- monoclinic ZrO2 (P21/c), Cl on O's site next to Y on Zr's site, charge -1, spin 1/2, on the O site with 3 Zr at a mean 2.09 Å, about C1 symmetry, nucleus: Zr with 7 O at 2.00 to 2.34 Å, 3.29 Å from the atom with the most spin: DFT-HSE06 (remark: not checked against measurements) CQ(⁹¹Zr) 24.3 MHz, quadrupolar asymmetry parameter ηQ 0.49